Calculated properties

## hexagonal AuK₅As₂ (#194), n-type conduction
r²SCAN with spin–orbit coupling results
remark: The undoped crystal's own electrons and holes change the coefficient by 10 μV/K or more up to 10¹⁸ per cm³ at 900 K, and the second set's often at heavier doping and lower temperature too. Those values hang on the gap, and on giving electrons and holes the same relaxation time. r2SCAN usually makes a gap too narrow. HSE06 gives these bands a gap of 1.00 eV
Seebeck coefficient at 300 K (doping 1e+20 per cm³): -44 μV/K

## tetragonal AlRh₅Mg₂B₂ (#127), n-type conduction
r²SCAN with spin–orbit coupling results
remark: The undoped crystal's own electrons and holes change the coefficient by 10 μV/K or more up to 10²¹ per cm³ at 300 K, up to 10²¹ at 600 K and up to 10²¹ at 900 K, and the second set's often at heavier doping and lower temperature too. Those values, of which some even have their sign reversed, hang on the overlap, and on giving electrons and holes the same relaxation time. r2SCAN can close a real gap
Seebeck coefficient at 300 K (doping 1e+18 per cm³): 8 μV/K
Seebeck coefficient at 300 K (doping 1e+19 per cm³): 8 μV/K
Seebeck coefficient at 300 K (doping 1e+20 per cm³): 8 μV/K
Seebeck coefficient at 300 K (doping 1e+21 per cm³): 9 μV/K

## monoclinic SnZnO₂ (#12), n-type conduction
r²SCAN with spin–orbit coupling results
Seebeck coefficient at 300 K (doping 1e+21 per cm³): -27 μV/K

## monoclinic lutetium disilicate (#12), holes
HSE06 with spin–orbit coupling results
Seebeck coefficient at 300 K (doping 1e+18 per cm³): 685 μV/K
Seebeck coefficient at 300 K (doping 1e+19 per cm³): 487 μV/K
Seebeck coefficient at 300 K (doping 1e+20 per cm³): 294 μV/K
Seebeck coefficient at 300 K (doping 1e+21 per cm³): 132 μV/K

## rhombohedral SrCa₂P₂O₈ (#166), n-type conduction
HSE06 with spin–orbit coupling results
Seebeck coefficient at 300 K (doping 1e+18 per cm³): -622 μV/K
Seebeck coefficient at 300 K (doping 1e+19 per cm³): -424 μV/K
Seebeck coefficient at 300 K (doping 1e+20 per cm³): -230 μV/K
Seebeck coefficient at 300 K (doping 1e+21 per cm³): -67 μV/K

## trigonal GeAs₄Te₇ (#164), holes
r²SCAN with spin–orbit coupling results
remark: The undoped crystal's own electrons and holes change the coefficient by 10 μV/K or more up to 10¹⁸ per cm³ at 300 K, up to 10¹⁹ at 600 K and up to 10²⁰ at 900 K, and the second set's often at heavier doping and lower temperature too. Those values, of which some even have their sign reversed, hang on the gap, and on giving electrons and holes the same relaxation time. r2SCAN usually makes a gap too narrow
Seebeck coefficient at 300 K (doping 1e+20 per cm³): 115 μV/K
Seebeck coefficient at 300 K (doping 1e+21 per cm³): -4 μV/K

## tetragonal ZrGeTe (#129), holes
r²SCAN with spin–orbit coupling results
remark: The undoped crystal's own electrons and holes change the coefficient by 10 μV/K or more up to 10²¹ per cm³ at 300 K, up to 10²¹ at 600 K and up to 10²¹ at 900 K, and the second set's often at heavier doping and lower temperature too. Those values, of which some even have their sign reversed, hang on the overlap, and on giving electrons and holes the same relaxation time. r2SCAN can close a real gap. HSE06 gives these bands no gap
Seebeck coefficient at 300 K (doping 1e+18 per cm³): 0 μV/K
Seebeck coefficient at 300 K (doping 1e+19 per cm³): 0 μV/K
Seebeck coefficient at 300 K (doping 1e+20 per cm³): -1 μV/K
Seebeck coefficient at 300 K (doping 1e+21 per cm³): -7 μV/K

## Bi2W2O9 (Pbcn), holes
r²SCAN with spin–orbit coupling results
Seebeck coefficient at 300 K (doping 1e+18 per cm³): 673 μV/K
Seebeck coefficient at 300 K (doping 1e+19 per cm³): 476 μV/K
Seebeck coefficient at 300 K (doping 1e+20 per cm³): 283 μV/K
Seebeck coefficient at 300 K (doping 1e+21 per cm³): 130 μV/K

## Sr3SbN (P63/mmc), electrons
HSE06 with spin–orbit coupling results
Seebeck coefficient at 300 K (doping 1e+18 per cm³): -478 μV/K
Seebeck coefficient at 300 K (doping 1e+19 per cm³): -286 μV/K
Seebeck coefficient at 300 K (doping 1e+20 per cm³): -121 μV/K
Seebeck coefficient at 300 K (doping 1e+21 per cm³): -26 μV/K

## rhombohedral InBiS₂ (#166), holes
HSE06 with spin–orbit coupling results
Seebeck coefficient at 300 K (doping 1e+19 per cm³): -1 μV/K

## tetragonal PtFeTi₂Sb₂ (#122), n-type conduction
HSE06 with spin–orbit coupling results
Seebeck coefficient at 300 K (doping 1e+18 per cm³): -704 μV/K
Seebeck coefficient at 300 K (doping 1e+19 per cm³): -506 μV/K
Seebeck coefficient at 300 K (doping 1e+20 per cm³): -311 μV/K
Seebeck coefficient at 300 K (doping 1e+21 per cm³): -140 μV/K

## Ag2HgGeO4 (Fmm2), holes
HSE06 with spin–orbit coupling results
Seebeck coefficient at 300 K (doping 1e+18 per cm³): 677 μV/K
Seebeck coefficient at 300 K (doping 1e+19 per cm³): 479 μV/K
Seebeck coefficient at 300 K (doping 1e+20 per cm³): 286 μV/K
Seebeck coefficient at 300 K (doping 1e+21 per cm³): 124 μV/K